Relaxed structures from a DFT study of Mg on C's site next to S on C's site in C (Fd-3m)

They can include metastable forms, forms that only their symmetry keeps from distorting, and reference structures, such as a clean host or a free molecule. Many lattices were held, and may come from another functional. Learned potentials proposed many of the starting structures, and made any amorphous part.

A supercell with the defect (214 C, 1 Mg and 1 S atoms), relaxed in r2SCAN:
216
Lattice="0 0 10.6793 0 -10.6793 0 10.6793 0 0" pbc="T T T"
Mg 7.983 -8.874 0.025
C 4.001 -10.243 0.445
C 2.237 -8.451 0.448
C 5.769 -8.471 0.428
C 4.009 -6.674 0.439
C 7.581 -6.659 0.428
C 0.496 -6.63 0.439
C 2.24 -4.885 0.444
C 5.784 -4.899 0.439
C 9.353 -4.891 0.445
C 3.995 -3.129 0.444
C 7.561 -3.127 0.449
C 5.74 -1.385 0.44
C 0.483 -10.234 0.481
C 0.451 -3.122 0.451
C 9.345 -1.373 0.481
C 2.232 -1.341 0.451
C 7.423 -10.491 0.586
C 9.6 -8.314 0.585
C 3.121 -9.348 1.337
C 1.359 -7.556 1.343
C 4.902 -7.571 1.328
C 3.124 -5.784 1.335
C 6.681 -5.792 1.328
C 10.255 -5.767 1.339
C 1.344 -4.004 1.339
C 4.894 -4.014 1.335
C 8.458 -4.011 1.337
C 3.114 -2.234 1.339
C 6.666 -2.249 1.343
C 4.877 -0.465 1.339
C 6.628 -9.428 1.381
C 10.302 -9.327 1.384
C 8.538 -7.518 1.381
C 10.24 -2.246 1.353
C 1.356 -0.45 1.353
C 8.437 -0.512 1.384
C 2.239 -10.238 2.238
C 9.352 -10.242 2.232
C 4.009 -8.46 2.225
C 7.581 -8.471 2.24
C 2.239 -6.672 2.227
C 5.794 -6.684 2.215
C 0.456 -4.888 2.23
C 4.01 -4.9 2.223
C 7.57 -4.899 2.225
C 2.227 -3.117 2.228
C 5.782 -3.129 2.227
C 9.348 -3.129 2.238
C 0.45 -1.34 2.235
C 3.998 -1.346 2.23
C 5.749 -10.256 2.26
C 0.496 -8.46 2.269
C 9.366 -6.639 2.26
C 7.57 -1.386 2.269
C 4.879 -9.354 3.13
C 8.465 -9.355 3.122
C 1.363 -9.343 3.141
C 3.124 -7.564 3.115
C 6.681 -7.571 3.107
C 10.255 -7.56 3.132
C 1.344 -5.783 3.116
C 4.9 -5.79 3.109
C 8.465 -5.769 3.13
C 3.118 -4.008 3.115
C 6.674 -4.014 3.115
C 10.24 -4.006 3.122
C 8.453 -2.253 3.141
C 1.338 -2.228 3.121
C 4.893 -2.234 3.116
C 3.116 -0.451 3.122
C 6.67 -0.466 3.132
C 10.238 -0.449 3.122
C 0.453 -10.236 4.012
C 3.996 -10.239 4.013
C 7.564 -10.243 4.008
C 2.24 -8.455 4.014
C 5.784 -8.46 4
C 9.353 -8.454 4.008
C 0.456 -6.669 4.011
C 4.01 -6.676 3.999
C 7.57 -6.674 4
C 2.229 -4.894 4.005
C 5.786 -4.9 3.999
C 9.349 -4.886 4.013
C 0.448 -3.114 4.01
C 4.004 -3.119 4.005
C 7.565 -3.13 4.014
C 2.224 -1.338 4.01
C 5.779 -1.346 4.011
C 9.346 -1.343 4.012
C 3.113 -9.344 4.896
C 6.672 -9.348 4.888
C 10.24 -9.344 4.895
C 1.344 -7.56 4.895
C 4.894 -7.564 4.885
C 8.458 -7.562 4.888
C 3.118 -5.784 4.891
C 6.674 -5.784 4.885
C 10.24 -5.777 4.893
C 1.337 -4.003 4.896
C 4.894 -4.008 4.891
C 8.454 -4.003 4.896
C 3.113 -2.227 4.896
C 6.67 -2.234 4.895
C 10.235 -2.225 4.9
C 4.887 -0.451 4.893
C 8.454 -0.45 4.895
C 1.335 -0.446 4.9
C 2.227 -10.233 5.783
C 5.771 -10.237 5.77
C 9.344 -10.233 5.78
C 3.995 -8.455 5.77
C 7.561 -8.45 5.772
C 0.451 -8.448 5.777
C 2.227 -6.671 5.782
C 5.782 -6.672 5.77
C 9.348 -6.661 5.77
C 0.448 -4.889 5.785
C 4.004 -4.894 5.78
C 7.565 -4.885 5.769
C 2.224 -3.114 5.785
C 5.781 -3.117 5.782
C 9.343 -3.116 5.783
C 0.444 -1.334 5.788
C 4 -1.338 5.785
C 7.558 -1.341 5.777
C 4.869 -9.342 6.646
C 8.453 -5.758 6.646
C 1.345 -9.339 6.664
C 8.452 -9.341 6.659
C 3.114 -7.56 6.665
C 6.666 -7.556 6.65
C 10.24 -7.546 6.653
C 1.338 -5.778 6.671
C 4.893 -5.783 6.665
C 3.113 -4.003 6.672
C 6.67 -4.004 6.665
C 10.235 -3.999 6.674
C 1.332 -2.222 6.677
C 4.888 -2.228 6.671
C 8.449 -2.235 6.664
C 6.656 -0.45 6.653
C 3.11 -0.446 6.674
C 10.23 -0.44 6.674
C 7.528 -10.234 7.526
C 5.74 -8.46 7.514
C 9.344 -8.418 7.526
C 7.57 -6.63 7.513
C 0.459 -10.225 7.551
C 3.998 -10.236 7.557
C 2.232 -8.448 7.558
C 0.45 -6.664 7.559
C 3.998 -6.669 7.553
C 2.224 -4.889 7.561
C 5.779 -4.888 7.553
C 9.346 -4.887 7.556
C 0.444 -3.111 7.565
C 4 -3.114 7.561
C 7.558 -3.122 7.558
C 2.221 -1.334 7.565
C 5.774 -1.34 7.559
C 9.335 -1.348 7.551
C 3.114 -9.344 8.449
C 6.625 -9.326 8.387
C 10.298 -9.267 8.39
C 4.877 -7.56 8.434
C 1.356 -7.546 8.449
C 8.436 -7.515 8.387
C 3.116 -5.777 8.448
C 6.67 -5.767 8.433
C 4.887 -4.006 8.448
C 8.454 -4.004 8.449
C 6.656 -2.246 8.449
C 8.377 -0.509 8.39
C 10.238 -5.777 8.45
C 1.335 -3.999 8.453
C 3.109 -2.225 8.453
C 10.23 -2.225 8.459
C 1.336 -0.44 8.459
C 4.887 -0.449 8.45
C 7.423 -8.313 9.088
C 2.229 -10.233 9.345
C 5.777 -10.242 9.337
C 4.001 -8.454 9.335
C 0.483 -8.418 9.344
C 2.239 -6.661 9.341
C 9.352 -6.667 9.336
C 5.749 -6.639 9.322
C 0.453 -4.887 9.342
C 3.996 -4.886 9.34
C 7.564 -4.891 9.335
C 2.227 -3.116 9.345
C 5.771 -3.129 9.341
C 9.344 -3.119 9.345
C 7.528 -1.373 9.344
C 3.998 -1.342 9.343
C 0.459 -1.348 9.354
S 9.225 -10.115 9.464
C 4.887 -9.355 10.224
C 1.351 -9.341 10.237
C 3.121 -7.562 10.231
C 6.628 -7.518 10.151
C 1.363 -5.758 10.236
C 4.879 -5.769 10.224
C 8.465 -5.777 10.224
C 3.113 -4.003 10.234
C 6.672 -4.011 10.231
C 10.24 -4.004 10.235
C 4.869 -2.253 10.236
C 1.345 -2.235 10.239
C 8.452 -2.24 10.237
C 3.114 -0.45 10.235
C 10.302 -7.515 10.252
C 6.625 -0.512 10.252
C 10.298 -0.509 10.312
